First-principles data

formula  space group  case  theory  remark  result
the product complex of the gas-phase ligand exchange TaHF4 + SiH4 → TaH2F3 + SiH3F  -  singlet  ωB97X-D3(BJ)  -  Ta-F distance (bond that the reaction breaks) 2.40 Å; Ta-F Mayer bond order (bond that the reaction breaks) 0.18; Si-H distance (bond that the reaction breaks) 2.54 Å; Si-H Mayer bond order (bond that the reaction breaks) 0.04; Ta-H distance (bond that the reaction forms) 1.77 Å; Ta-H Mayer bond order (bond that the reaction forms) 0.92
gas-phase formation of In(NH2)3 and HCl from In(NH2)2Cl and NH3 by protonolysis  -  -  collision-limit rate theory on ωB97M-V//ωB97X-D3(BJ)  this method missed its lab check on rates; no saddle was found, and the real rate may be far lower  log10 of an upper bound on the reaction probability per collision (100 °C, high-pressure limit) -16.2; log10 of an upper bound on the reaction probability per collision (200 °C, high-pressure limit) -12.9; log10 of an upper bound on the reaction probability per collision (300 °C, high-pressure limit) -10.7; log10 of an upper bound on the reaction probability per collision (400 °C, high-pressure limit) -9.1
solid Ti2(thd)2(OiPr)6  -  molecular crystal, space group P-1, 1 formula unit per primitive cell, hypothetical packing copied from the Hf analogue, an ordered model of a disordered crystal  PBE0-D4//rev-vdW-DF2  the same calculation in rev-vdW-DF2 missed its lab check on differences between like compounds; melting and decomposition are ignored; this method overstates metal-organics' vapor pressures, on average over tenfold; a very soft mode may overstate the entropy and pressure  log10 of the vapor pressure in Pa (25 °C) -1.1; log10 of the vapor pressure in Pa (125 °C) 4.5; log10 of the vapor pressure in Pa (175 °C) 6.4; log10 of the vapor pressure in Pa (225 °C) 7.9; sublimation temperature at a vapor pressure of 1 Torr 348 K
α-cristobalite SiO2(101) with 4.9 single silanols per nm²  -  band of the bend of OH bonded to Si (mixed with the Si-O stretch of OH bonded to Si; motion of the slab's own bonds; the lower in wavenumber of 2 such; one mode per cell) at the reacting site before the step Zn-O-H* + Hf(NMe2)4 → Zn-O-Hf(NMe2)3* + HNMe2 (earlier: ZnMe2 binds at O-H and loses Me as CH4, then H2O replaces the grafted group's Me with OH, releasing CH4), 1.6 nm² cell  r2SCAN+rVV10  such values missed their lab check in r2SCAN+rVV10  harmonic wavenumber 979 cm-1
the reaction SiClF3* → SiClF2* + F* on Si-terminated HfSi(210) (axes b < c < a)  -  -  RPBE//rev-vdW-DF2  DFT didn't follow the whole path; the reactant is unbound in this method, so this means little  activation barrier from the adsorbed reactant 0.43 eV
F⁻-induced Si–O bond scission in the SiO2 model cluster Si(OSiH3)(OH)2-OSiH3 in water  -  no further explicit waters, etchant at 1 mol/L, associative path  DLPNO-CCSD(T)/CBS//B3LYP-D4 plus ωB97M-V/SMD solvation  this method missed its lab check; with so few waters the separated reactants lie too high, so the etchant seems too reactive  Gibbs energy of the reactant complex relative to the separated reactants (25 °C) -39.2 kJ/mol; Gibbs energy of the first transition state relative to the separated reactants (Si-F forms, 25 °C) -23.1 kJ/mol; Gibbs energy of the intermediate relative to the separated reactants (adduct, 25 °C) -55.5 kJ/mol; Gibbs energy of the second transition state relative to the separated reactants (Si-O breaks, 25 °C) -11.8 kJ/mol; Gibbs energy of the product complex relative to the separated reactants (25 °C) -37.1 kJ/mol
hexagonal La2O3  P-3m1  nitrogen replacing oxygen, net spin 0 μB at charge +5 and 1 μB at charge +4  DD-r2SCAN  an unsure charge correction; such values missed their lab check  vertical emission energy if radiative (electron capture at charge +5) 3.18 eV
wet-chemical oxidation of the Si-H bond in SiF3-H with an aqueous H2SO5 solution  -  3 further explicit waters, etchant at 1 mol/L, its parts already together, multistep oxidation  PBE0-D3(BJ)/SMD//B3LYP-D4  this method missed its lab check  Gibbs energy of the reactant complex relative to the separated reactants (25 °C) 30.5 kJ/mol; Gibbs energy of the first transition state relative to the separated reactants (Si-O forms and H transfer, 25 °C) 53.7 kJ/mol; Gibbs energy of the intermediate relative to the separated reactants (adduct, 25 °C) 45.2 kJ/mol; Gibbs energy of the second transition state relative to the separated reactants (H-O forms, Si-H breaks, O-O breaks and H transfer, 25 °C) 83.3 kJ/mol; Gibbs energy of the product complex relative to the separated reactants (25 °C) -431.8 kJ/mol